Q: What does DFT-r2SCAN give for Cu₄HfSi₂ in P4₂/mnm?
A: The atomic volume is 13 Å³/atom.